Calculated properties

rhombohedral GeSe; PET-OMAD-S (machine-learned potential); lowest optical-branch frequency at the BZ center (negative for an imaginary mode): 95.26 1/cm